{"formula": "reaction Ti(N(CH3)2)2Cl* → Ti(N(CH3)2)2* + Cl* on Si-terminated C54-TiSi2(111)", "xc": "rev-vdW-DF2", "remark": "this method puts whole depositions too far uphill", "reaction energy relative to isolated adsorbed species, without coadsorbate interactions [eV]": 0.46}
{"formula": "a-SrTiO₃", "case": "reaction Sr-O + H2O → Sr-OH + H-O of one molecule with one Sr-O bond, at one 2.59 Å bond picked as typical, with the attacked Sr bonded to 7 O, and the leaving O to 1 Ti and 3 Sr at angles of 89°, 97° and 110° to the bond", "xc": "r²SCAN on r²SCAN+rVV10 geometries", "remark": "the same calculation in r2SCAN+rVV10 missed its lab check on reaction energies; a learned potential made the glass; other bonds change too; the search is unsure in glasses with a metal; the attacked bond doesn't fully break", "energy of reaction from the separated gas molecule and glass, negative when energetically favored [eV]": 0.27}
{"formula": "dissociation of adsorbed HCl into adsorbed Cl and H on Si-terminated Mo₅Si₃(110)", "xc": "rev-vdW-DF2", "remark": "not checked against measurements", "reaction energy relative to isolated adsorbed species, without coadsorbate interactions [eV]": -1.91}
{"formula": "Br atom transfer from adsorbed AlBrI₂ to the Al-terminated Al₃Ta(110) surface, leaving AlI₂*", "xc": "rev-vdW-DF2", "remark": "this method puts whole depositions too far uphill", "reaction energy relative to isolated adsorbed species, without coadsorbate interactions [eV]": 0.33}
{"formula": "decomposition of surface-bound Al(CH₃CH(CH₂)CH₃)(Me-amd) to adsorbed Al(CH₃CH(CH₂)CH₃) and adsorbed N,N'-dimethylacetamidinate on the Al/Ni-terminated (110) face of NiAl", "case": "Me-amd: N,N'-dimethylacetamidinate", "xc": "rev-vdW-DF2", "remark": "this method puts whole depositions too far uphill", "reaction energy relative to isolated adsorbed species, without coadsorbate interactions [eV]": 0.50}
{"formula": "dissociation of surface-bound cyclo[CH(SiH)CHCHCHCH] into cyclo[CH(Si)CHCHCHCH]* and H* on NbSi₂(101̄2) terminated by Si", "xc": "RPBE//rev-vdW-DF2", "remark": "not checked against measurements", "reaction energy relative to isolated adsorbed species, without coadsorbate interactions [eV]": -0.37}
{"formula": "reaction Rh(CH3CH(CH2)CH3)F2* → Rh(CH3CH(CH2)CH3)F* + F* on Al/Rh-terminated RhAl(110)", "xc": "rev-vdW-DF2", "remark": "this method puts whole depositions too far uphill", "reaction energy relative to isolated adsorbed species, without coadsorbate interactions [eV]": -0.17}
{"formula": "the reaction Zn(C2H5)(acac)* → Zn(acac)* + C2H5* on Ni(111)", "case": "acac: acetylacetonate", "xc": "rev-vdW-DF2", "remark": "this method puts whole depositions too far uphill", "reaction energy relative to isolated adsorbed species, without coadsorbate interactions [eV]": -0.17}
{"formula": "AlN(0001), with three F for every four top Al atoms", "case": "etch step *AlF + *N + HF(g) + H2O(g) → *AlF-F + *N-H + H2O(g) (HF splitting its H-F bond over AlF and N, with H2O as the proton's relay), at a site with one N that starts bonded to Al at 1.91, Al at 1.93, Al at 1.94 and Al at 1.95 Å, 1.00 nm² cell", "xc": "rev-vdW-DF2//r²SCAN+rVV10", "remark": "not checked against measurements; other bonds change too; the polar slab has an unscreened field; the product isn't quite the equation's", "relative energy of the separated products (separated reactants = 0) [eV]": -0.09, "relative energy of the adsorbed product state (separated reactants = 0) [eV]": -2.55}
{"formula": "hydrogenated silicon-rich silicon nitride (SRN, a-SiN:H, H atomic fraction 13%) represented by Si₅₂N₅₆H₁₆", "case": "reaction Si-H + HF → Si-F + H2 of one molecule with one Si-H bond, at one 1.49 Å bond picked for a low transition state, with the attacked Si bonded to 1 H, 2 N and 1 Si, and the leaving H to 1 Si", "xc": "PBE0-D3(BJ) on r²SCAN+rVV10 geometries", "remark": "the same calculation in r2SCAN+rVV10 missed its lab check on reaction energies; the glass is a bond-switching model", "net reaction energy (zero at infinitely separated molecule and glass, byproduct evolved as free gas, exothermic negative) [eV]": -1.31}
{"formula": "Br loss from SiBrCl* to give SiCl* and Br* on the Si-terminated (210) facet of TiSi (axis convention b < c < a)", "xc": "optB88-vdW//rev-vdW-DF2", "remark": "not checked against measurements", "reaction energy relative to isolated adsorbed species, without coadsorbate interactions [eV]": -0.03}
{"formula": "bond-breaking step that turns adsorbed CH₃CH₂CH₃ into adsorbed CH₃CH₂CH₂ plus hydrogen adatom on N/Ti-terminated TiN(100)", "xc": "RPBE//rev-vdW-DF2", "remark": "not checked against measurements", "reaction energy relative to isolated adsorbed species, without coadsorbate interactions [eV]": 1.24}
{"formula": "β-Si3N4(0001) with 6.0 NH2 and 6.0 NH per nm²", "case": "etch step (*N)2(*NH)SiCl + H2O(g) → (*N)2SiCl(OH)···*NH2 (H2O adding across the Si-N back bond (to *NH)), 1.50 nm² cell", "xc": "rev-vdW-DF2//r²SCAN+rVV10", "remark": "not checked against measurements; other bonds change too; the product isn't quite the equation's", "product energy relative to the separated reactants [eV]": -0.99}
{"formula": "the reaction cyclo[CCHCHCHCHCH]* + O* → cyclo[CCCHCHCHCH]* + OH* on Rh(211)", "xc": "rev-vdW-DF2", "remark": "not checked against measurements", "reaction energy relative to isolated adsorbed species, without coadsorbate interactions [eV]": 0.02}
{"formula": "amorphous SiO₂ surface with an OH density of 4.1 nm⁻²", "case": "reaction Ru(C6H6)(chd) → Ru(C6H6)* + chd (Ru(C6H6)(chd) = (benzene)(1,3-cyclohexadiene)ruthenium) at a full inhibitor layer of (dimethylamino)trimethylsilane (bound by SiMe3(NMe2) + H* → SiC3H9* + C2H7N; 2.8 per nm²), less one molecule per cell,, 1.45 nm² cell", "xc": "HSE06-D3(BJ)//r²SCAN+rVV10", "remark": "not checked against measurements; one patch of a glass that a learned potential made; the slab has a lower form", "overall energy change of reaction from isolated reactants to isolated products [eV]": 3.05}
{"formula": "H-covered Si(001)-2×1, with its top three layers of Ge", "case": "reaction H* + H* → H2(g) (recombinative desorption; both atoms leave one Ge atom) with both atoms from the first of two neighbouring top atoms that aren't dimerised (GeH-H and GeH-H), 2.36 nm² cell", "xc": "r²SCAN+rVV10", "remark": "not checked against measurements", "reaction energy to the separated products [eV]": 0.84, "surface reaction energy excluding product desorption [eV]": 1.07}
{"formula": "the reaction cyclo[CH2CH2CH2CH2CH2CH2CHCH]* → cyclo[CH2CH2CH2CHCH2CH2CHCH]* + H* on Ru(0001)", "xc": "r²SCAN+rVV10//rev-vdW-DF2", "remark": "not checked against measurements", "reaction energy relative to isolated adsorbed species, without coadsorbate interactions [eV]": -0.19}
{"formula": "the reaction AlI3* → AlI2* + I* on Al-terminated Al3Ti(110)", "xc": "RPBE//rev-vdW-DF2", "remark": "this method puts whole depositions too far uphill", "reaction energy relative to isolated adsorbed species, without coadsorbate interactions [eV]": -0.14}
{"formula": "SiF₃I* dissociation to SiF₃* and I* on Mo/Si-terminated t-MoSi₂(110)", "xc": "r²SCAN+rVV10//rev-vdW-DF2", "remark": "not checked against measurements", "reaction energy relative to isolated adsorbed species, without coadsorbate interactions [eV]": -1.39}
{"formula": "reaction Al(EtCp)(CH3)* → Al(EtCp)* + CH3* on Al-terminated RuAl(100)", "xc": "RPBE//rev-vdW-DF2", "remark": "this method puts whole depositions too far uphill", "reaction energy relative to isolated adsorbed species, without coadsorbate interactions [eV]": -0.01}
{"formula": "elementary step OC(O)C(O)O* + * → OC(O)CO* + O* on Cu(111)", "xc": "r²SCAN+rVV10//rev-vdW-DF2", "remark": "not checked against measurements", "reaction energy relative to isolated adsorbed species, without coadsorbate interactions [eV]": 0.92}
{"formula": "a-Al₂O₃", "case": "reaction Al-O + H2S → Al-SH + H-O of one molecule with one Al-O bond, at one 1.77 Å bond picked for a low transition state, with the attacked Al bonded to 4 O, and the leaving O to 3 Al at angles of 91° and 138° to the bond", "xc": "PBE0-D3(BJ) on r²SCAN+rVV10 geometries", "remark": "the same calculation in r2SCAN+rVV10 missed its lab check on reaction energies; a learned potential made the glass; other bonds change too; the search is unsure in glasses with a metal; the attacked bond doesn't fully break", "energy of reaction from the separated gas molecule and glass, negative when energetically favored [eV]": 0.14}
{"formula": "the reaction CHC* → C2* + H* on Co/Si-terminated CoSi(100) precovered with 13.7 Si per nm²", "case": "1.17 nm² cell", "xc": "optB88-vdW//rev-vdW-DF2", "remark": "not checked against measurements; the surface itself rearranges; the layer rearranges into a higher form than its reference, and a lower one may exist", "reaction energy relative to isolated adsorbed species, without coadsorbate interactions [eV]": 0.59}
{"formula": "dissociation of adsorbed Mo(cyclo[CCHCHCHCH])(CH₂CHCH₂)(CO)₂ into Mo(CH₂CHCH₂)(CO)₂* and cyclo[CCHCHCHCH]* on Mo(111)", "xc": "rev-vdW-DF2", "remark": "this method puts whole depositions too far uphill", "reaction energy relative to isolated adsorbed species, without coadsorbate interactions [eV]": -0.93}
{"formula": "clean (110) facet of W", "case": "reaction HfCp2Me2 → Hf(C5H5)2Me* + Me* (HfCp2Me2 = bis(cyclopentadienyl)dimethylhafnium) at a full inhibitor layer of acetylacetone (enol) (bound by Hacac → C5H7O2* + ½ H2; 2.7 per nm²), 1.48 nm² cell", "xc": "rev-vdW-DF2//r²SCAN+rVV10", "remark": "not checked against measurements; a product has no bond to the surface, and might desorb; other bonds change too; the inhibitors move aside, over an unknown barrier", "ΔEr for forming the adsorbed products from the non-interacting reactants [eV]": 0.40}
{"formula": "H atom transfer from adsorbed SiHI₂ to the Si-terminated TaSi₂(101̄2) surface, leaving SiI₂*", "xc": "optB88-vdW//rev-vdW-DF2", "remark": "not checked against measurements", "reaction energy relative to isolated adsorbed species, without coadsorbate interactions [eV]": -0.05}
{"formula": "the reaction C2* → 2 C* on Co(0001)", "xc": "rev-vdW-DF2", "remark": "not checked against measurements", "reaction energy relative to isolated adsorbed species, without coadsorbate interactions [eV]": 0.29}
{"formula": "amorphous HfO₂ surface with an OH density of 6.7 nm⁻²", "case": "reaction O-H* + HfCp(NMe2)3 → O-Hf(C5H5)(NMe2)2* + HNMe2 (HfCp(NMe2)3 = (cyclopentadienyl)tris(dimethylamido)hafnium) at a full inhibitor layer of acetylacetone (enol) (bound by Hacac + OH* → C5H7O2* + H2O; 3.3 per nm²), 1.19 nm² cell", "xc": "ωB97M-V//r²SCAN+rVV10", "remark": "not checked against measurements; a surface atom is drawn up, over an unknown barrier; one patch of a glass that a learned potential made", "ΔEr for forming the adsorbed products from the non-interacting reactants [eV]": 0.54, "overall energy change of reaction from isolated reactants to isolated products [eV]": 0.79}
{"formula": "reaction Co(iPr-dad)2* → Co(iPr-dad)* + iPr-dad* on Si-terminated CoSi2(111)", "case": "iPr-dad: 1,4-diisopropyl-1,4-diazabutadiene", "xc": "optB88-vdW//rev-vdW-DF2", "remark": "this method puts whole depositions too far uphill", "reaction energy relative to isolated adsorbed species, without coadsorbate interactions [eV]": -3.02}
{"formula": "acac detachment on Al/Sc-terminated Al₃Sc(111) (Al(N(CH₃)₂)(acac) → Al(N(CH₃)₂) + acac, all species adsorbed)", "case": "acac: acetylacetonate", "xc": "RPBE//rev-vdW-DF2", "remark": "this method puts whole depositions too far uphill", "reaction energy relative to isolated adsorbed species, without coadsorbate interactions [eV]": 0.18}
{"formula": "dissociation of adsorbed CH₃CH₂CH₂CH into adsorbed CH₃CH₂CH₂C and adsorbed H on the Ru/Si-terminated (110) surface of CsCl-type RuSi", "xc": "optB88-vdW//rev-vdW-DF2", "remark": "not checked against measurements", "reaction energy relative to isolated adsorbed species, without coadsorbate interactions [eV]": -0.11}
{"formula": "the reaction N(CH3)2* → CH3NCH2* + H* on Ir(111)", "xc": "r²SCAN+rVV10//rev-vdW-DF2", "remark": "not checked against measurements", "reaction energy relative to isolated adsorbed species, without coadsorbate interactions [eV]": -0.60}